{"formula": "Sr3ZnN", "sg": "Pm-3m", "xc": "HISS", "density of states within about 0.4 eV of the Fermi level [states/eV per atom]": 0.552}
{"formula": "alpha-cristobalite SiO₂", "sg": "#92", "case": "(101) surface, 8.2 Å film", "xc": "DFT-HSE06", "theoretical band gap [eV]": 7.12, "measured": "bulk SiO2 (amorphous, fused silica): band gap 9.0 eV (298 K)"}
{"formula": "HfGeO₄", "sg": "#113", "case": "(100) surface, 6.9 Å film", "xc": "DFT (LDA)", "electron affinity [eV]": 4.61}
{"formula": "RuCoGa₂", "sg": "#225", "case": "(110) surface, 4.1 Å film", "xc": "r²SCAN+rVV10", "work function [eV]": 4.59}
{"formula": "Nb₅Rh", "sg": "#10", "xc": "HISS+SOC", "density of states within about 0.4 eV of the Fermi level [states/eV per atom]": 0.628}
{"formula": "Ca2Ag6Zn", "sg": "P-3m1", "xc": "DFT-PBEsol", "shear modulus (Hill average) [GPa]": 16.93, "Young's modulus (Hill average) [GPa]": 47.20, "elastic constant C11 [GPa]": 104.5, "elastic constant C12 [GPa]": 54.03, "elastic constant C13 [GPa]": 64.01, "elastic constant C33 [GPa]": 94.57}
{"formula": "Mn₂Pd₃", "sg": "#139", "case": "Pd-site Pt (Pt_Pd) (next to 5 Mn and 9 Pd), 6.67% Pt", "xc": "DFT-PBEsol", "remark": "not the ground state", "net spin moment of the cell [μB]": 44.47, "largest spin moment on one atom [μB]": 3.897}
{"formula": "InGaSe3", "sg": "Cc", "xc": "DFT-HSE06", "formation energy [eV per atom]": -0.67}
{"formula": "TaNb", "sg": "#227", "xc": "r²SCAN+SOC", "density of states within about 0.4 eV of the Fermi level [states/eV per atom]": 1.368}
{"formula": "Zr₈C₅N", "sg": "#71", "xc": "vdW-DF-C09", "density of states within about 0.4 eV of the Fermi level [states/eV per atom]": 0.378}
{"formula": "LaHCl₂", "sg": "#160", "case": "two-dimensional (2D) nanosheet, 1 layer", "xc": "PET-OMAD-S+D3(BJ) (machine-learned potential)", "formation energy [eV per atom]": -1.69}
{"formula": "Ti₂PtAl₃", "sg": "#74", "case": "neutral interstitial O atom (Oᵢ), 24-atom cell", "xc": "DFT-r2SCAN", "density of states within about 0.4 eV of the Fermi level [states/eV per atom]": 0.595}
{"formula": "MgCN₂", "sg": "#122", "xc": "DFT-HSE06", "volume [Å³ per atom]": 14.0}
{"formula": "MnCo₂Ge", "sg": "#123", "xc": "DFT-r2SCAN", "lattice constant a [Å]": 3.954, "lattice constant c [Å]": 2.966}
{"formula": "Ca₂PtGe₃", "sg": "#191", "case": "Ca-site Na (Na_Ca) (next to 8 Ge and 4 Pt), 1 in 8", "xc": "DFT-HSE06", "remark": "doubtful: it includes the strain energy of another functional's geometry", "substitution energy [eV]": 1.69}
{"formula": "TaPt", "sg": "Pmma", "xc": "r²SCAN+rVV10", "formation energy [eV per atom]": -0.67}
{"formula": "CaF2-type PtAl₂", "case": "Pt-site Lu (Lu_Pt), 1 in 16", "xc": "DFT-PBEsol", "substitution energy [eV]": 3.10}
{"formula": "CaCu6Sb4", "sg": "P3", "case": "neutral Sb interstitial, 33-atom cell, from the pure elements", "xc": "r²SCAN+SOC", "remark": "doubtful: it includes the strain energy of another functional's geometry", "formation energy [eV]": 2.37}
{"formula": "SrFeO₆I", "sg": "#149", "case": "(112̄0) surface, 5.2 Å film", "xc": "PET-OMat-S (machine-learned potential)", "remark": "not the ground state", "surface energy [J/m²]": 1.05}
{"formula": "Pt₇Pd₂", "sg": "#162", "case": "(0001) surface, 20.3 Å film", "xc": "r²SCAN+rVV10", "theoretical band gap [eV]": 0.00}
{"formula": "AgCd3PS6", "sg": "Cc", "case": "neutral Li interstitial, 44-atom cell", "xc": "DFT-HSE06", "theoretical widest gap near the Fermi level [eV]": 2.374, "theoretical gap between filled and empty levels [eV]": 0.000}
{"formula": "La3Cu", "sg": "P4/mmm", "case": "(110) surface, 12.8 Å film", "xc": "r²SCAN+SOC", "surface energy [J/m²]": 0.75}
{"formula": "La₂Rh₄CuSn₃", "sg": "#115", "case": "neutral antisite Sn on the Rh sublattice (Sn_Rh) (site 3 of 3), 30-atom cell, from the pure elements", "xc": "DFT-PBEsol", "formation energy [eV]": 0.50}
{"formula": "Mg₂ZnS₃", "sg": "#9", "case": "Zn-site Cu (Cu_Zn), 1 in 6", "xc": "DFT-HSE06", "lattice constant a [Å]": 6.856, "lattice constant b [Å]": 11.80, "lattice constant c [Å]": 6.845, "mean distance from the doped site to its 4 nearest neighbours [Å]": 2.331, "change in volume per atom [%]": -0.348}
{"formula": "Sc₃In₂GaN₆", "sg": "#164", "case": "N-site P (P_N) (next to 3 Ga and 3 In), 1 in 18", "xc": "r²SCAN+D3(BJ)", "substitution energy [eV]": 1.25}
{"formula": "ZrPt₄Hg₄", "sg": "#139", "xc": "DFT-PBEsol", "volume [Å³ per atom]": 17.8}
{"formula": "Cd₂Zn₄S₃Te₃", "sg": "#156", "case": "Cd-site Hg (Hg_Cd) (next to 3 S and 1 Te), 1 in 8", "xc": "DFT-r2SCAN", "substitution energy [eV]": 1.10}
{"formula": "hexagonal diamond Si", "sg": "#194", "case": "substitutional W atom (W_Si), 1 in 36", "xc": "MS-B86bl", "net spin moment of the cell [μB]": 2, "largest spin moment on one atom [μB]": 1.258}
{"formula": "CaPt₇Sb₂P₂", "sg": "#139", "case": "Sb-site In (In_Sb), 1 in 4", "xc": "DFT-HSE06", "density of states within about 0.4 eV of the Fermi level [states/eV per atom]": 0.288}
{"formula": "Hf₂CoNi₆", "sg": "#12", "case": "(001) surface, 11.9 Å film", "xc": "HISS", "magnetic moment [μB per atom]": 0.41}
{"formula": "TaFe2Sn", "sg": "Fm-3m", "case": "neutral Sn vacancy, 32-atom cell, from the pure elements", "xc": "PET-OMat-S (machine-learned potential)", "remark": "not the ground state", "formation energy [eV]": 2.33}
{"formula": "Mg₂GeO₄", "sg": "#70", "case": "(001) surface, 13.5 Å film", "xc": "DFT-HSE06", "surface energy [J/m²]": 1.10}